3R-ZrCl2 | vdW-DF3-opt2 | calculated energy gap 0.80 eV
monoclinic BaHSCl (#12) | HSE | calculated energy gap 4.89 eV
BaLaInTe3 (C2/m) | HSE | calculated energy gap 1.29 eV
orthorhombic PbGe2S3 (#36) | vdW-DF3-opt2 | calculated energy gap 0.95 eV
monoclinic KLiCd3O4 (#8) | HSE | calculated energy gap 2.05 eV
hexagonal Nb2CSb (#194) | LDA | calculated energy gap 0.00 eV
monoclinic Hg2Sb4O5Br4 (#15) | r²SCAN | calculated energy gap 2.52 eV
cubic AgScS2 (#227) | an optimally tuned hybrid with spin-orbit coupling | calculated energy gap 2.53 eV
YbPdCd (P-62m) | r²SCAN | calculated energy gap 0.00 eV
rhombohedral YInS2 (#166) | optB86b-vdW | calculated energy gap 1.05 eV
cubic Bi(HF2)3 (#200) | an optimally tuned hybrid with spin-orbit coupling | calculated energy gap 7.46 eV
Na2TiO3 (C2/m) | HSE | calculated energy gap 4.73 eV
hexagonal ordered Hf2Ga0.5Al0.5C (#187) | r²SCAN | calculated energy gap 0.00 eV
NaZn2ScS4 (P-3m1) | HSE | calculated energy gap 2.71 eV
MgNbB4 (Immm) | r²SCAN | calculated energy gap 0.00 eV
orthorhombic Li4LuTaO6 (#44) | HSE | calculated energy gap 5.23 eV